Simulation summary

Se1 Te8 (space group C2, No. 5) by r2SCAN+rVV10 → heat of formation 0.00 eV atom⁻¹
cobaltous hydroxide (Co(OH)2) (space group C2/m, No. 12) by r2SCAN+U → maximum local magnetic moment 2.64 μB, spontaneous magnetization 0.00 T, ferromagnetic stabilization energy relative to the lowest competing magnetic order -0.8 meV per magnetic atom
Ba2 Bi1 In1 S5 (space group Cmc2_1, No. 36) by DFT (PBE) → heat of formation -1.28 eV atom⁻¹
F6 Pb1 Sn2 (space group P-1, No. 2) by r2SCAN meta-GGA → heat of formation -2.44 eV atom⁻¹
Co1 F6 Tl1 (space group Fm-3m, No. 225), transition: Néel by r2SCAN+U fit to orders → Curie-Weiss temperature from energy mapping -186 K, spin-wave bandwidth (total-energy mapping method) 18 meV, spin-wave velocity (total-energy mapping) 11.0 km/s
Ca2 Li1 O4 Y1 (space group Fmm2, No. 42) by r2SCAN meta-GGA → V/N 13.2 Å³/atom
Cs2 Hg1 Te1 (space group Fm-3m, No. 225) by DFT (PBE) → V/N 47.3 Å³/atom
cesium strontium iodide (CsSrI3) (space group Cmcm, No. 63) by r2SCAN+rVV10 → modulus of rigidity 7 GPa, E 18 GPa
Cr1 H1 O4 V1 (space group Pm, No. 6) by r2SCAN+U+rVV10 fit to orders, mean field → mean-field Curie temperature from energy mapping 211 K
Ba1 In2 (space group P6_3/mmc, No. 194) by r2SCAN meta-GGA → heat of formation -0.64 eV atom⁻¹
Fe2 O4 Y1 (space group P2_1/m, No. 11) by r2SCAN+U → net spin moment 0.00 μ_B/atom
Ce2FeRu3 (space group R-3m) by r2SCAN meta-GGA → heat of formation -0.28 eV atom⁻¹
NpSe (space group Fm-3m) by the free ion's multiplets → free-ion μ_eff of the f ion at 300 K 2.9 μB
Ba1 I7 La1 Sr1 (space group C2/m, No. 12) by HSE06 hybrid DFT → theoretical electronic band gap 3.44 eV
Be3 Cl8 Cr1 Hg1 (space group C2, No. 5) by r2SCAN+U → heat of formation -1.39 eV atom⁻¹
Eu1 F1 I1 (space group P4/nmm, No. 129) by r2SCAN meta-GGA → crystallographic density D_x 6.06 g cm⁻³, decomposition energy ΔE_d (compound minus competing phases) -60 meV atom⁻¹, cohesive energy per atom 4.48 eV atom⁻¹
Ga1 I3 Si1 (space group P2_1/m, No. 11) by r2SCAN+rVV10 → theoretical electronic band gap 0.66 eV
caesium hexafluoroantimonate (CsSbF6) (space group P6_3mc, No. 186) by HSE06 hybrid DFT → net spin moment 0.00 μ_B/atom
SrCN2 (space group I4/mcm) by HSEsol → theoretical electronic band gap 4.19 eV
Li1 Lu1 Se2 (space group R-3m, No. 166) by HSE06 hybrid DFT → theoretical electronic band gap 2.45 eV
N2 Ti1 V1 (space group P4/mmm, No. 123) by r2SCAN meta-GGA → maximum local magnetic moment 1.44 μB, spontaneous magnetization 0.00 T, absolute spin polarisation at the Fermi level 0.0 %, ferromagnetic stabilization energy relative to the lowest competing magnetic order -194.8 meV per magnetic atom
trilead diarsenate (Pb3(AsO4)2) (space group C2, No. 5) by the study of doping limits (r2SCAN, against HSE06's band edges) → p-type doping limit relative to the valence band maximum 1.34 eV, upper limit of the Fermi level under n-type doping, measured down from the CBM 1.54 eV
Na2 O4 Sr1 Ti1 (space group I-42m, No. 121) by r2SCANh → heat of formation -2.72 eV atom⁻¹
B8 Cr1 Mo1 (space group P2/m, No. 10) by DFT (PBE) → net spin moment 0.00 μ_B/atom
stannite-type Cu2HgSnTe4 by HSE06 hybrid DFT → theoretical electronic band gap 0.36 eV
Mn2 N1 Rb1 Te1 (space group I4mm, No. 107) by a study of an altermagnet's splitting in HSE06 (with r2SCAN's k-mesh correction) → average altermagnetic spin splitting (HSE06) 0.214 eV
Au2 Hf1 Se4 Tl2 (space group P4_2/nnm, No. 134) by r2SCAN+rVV10 → heat of formation -0.60 eV atom⁻¹
Ni2 O6 Sb1 Sc1 (space group R3, No. 146) by r2SCAN meta-GGA → incompressibility 192 GPa
LiMgPdSn-type TiVCrAl by r2SCAN+rVV10 → heat of formation -0.33 eV atom⁻¹
Au1 Ca1 N1 (space group P4_2/mmc, No. 131) by r2SCAN meta-GGA → V/N 17.5 Å³/atom
As4S7 (space group Cm) by r2SCAN+D4 → crystallographic density D_x 2.76 g cm⁻³, decomposition energy ΔE_d (compound minus competing phases) 190 meV atom⁻¹
PdV4S8 (space group I-4m2) by r2SCAN meta-GGA → crystallographic density D_x 4.10 g cm⁻³, cohesive energy per atom 4.55 eV atom⁻¹, N(E_F) 0.287 per eV per atom